Within r²SCAN, tetragonal Co14Ni (space group No. 136) is found to have a G of 68 GPa and an E-modulus of 183 GPa. Within r2SCAN+rVV10, the (110) tetragonal Zn2TeS surface (space group No. 122) is found to have a VBM depth below vacuum of 5.83 eV. Within r²SCAN, hexagonal Ti5Ga3O (space group No. 193) is found to have a mass density of 5.94 g/cc, a decomposition energy ΔEd (compound minus competing phases) of -16 meV per atom, a cohesive energy of 4.92 eV/atom and an electronic DOS g(EF) of 0.49 per eV per atom. Sr3Pd4P4 (space group Immm) was studied in r²SCAN, where its G equals 41 GPa and its E-modulus equals 108 GPa. cubic InGa26N27 (space group No. 225) was studied in r2SCANh, where its formation energy from the elements equals -0.17 eV/atom. Within RPBE, the (010) surface of Cd3Se2S (space group Cc) is found to have an adsorption energy of atomic hydrogen at the GGA-RPBE level of 1.08 eV. ZnHfCl6 (space group P-31c) was studied in the RPA on parting layers (on PBEsol's orbitals, with r2SCAN+rVV10's spacing and relaxation), where its RPA interlayer binding energy equals 10.0 meV Å⁻². Within r²SCAN, rhombohedral Ba24Bi15PaO64 (space group No. 160) is found to have a mean atomic volume of 18.6 Å³ per atom. YRu2 (space group P63/mmc) was studied in r2SCAN+rVV10, where its mass density equals 9.23 g/cc, its decomposition energy ΔEd (compound minus competing phases) equals -116 meV per atom, its cohesive energy equals 6.21 eV/atom and its electronic DOS g(EF) equals 1.00 per eV per atom. Cs2AgNbS4 (space group Fddd) was studied in an optimally tuned hybrid with spin-orbit coupling, where its calculated Eg equals 3.96 eV. monoclinic Fe4Pt5Zn (space group No. 12) (elements: metals) was studied in r²SCAN, where its minimum site-exchange energy of two unlike atoms equals -0.24 eV. Within r2SCAN+rVV10, Tl2S (space group R3) is found to have a bulk modulus of 22 GPa.